Computed values

When Sc₈Ru₂ZnHg in #139 is calculated with BEEF-vdW, the N(E) within ~0.4 eV of EF is 1.062 states/eV per atom, the spin polarisation in the vicinity of the Fermi level is 15.06 % and the maximum local spin moment is 0.235 μB.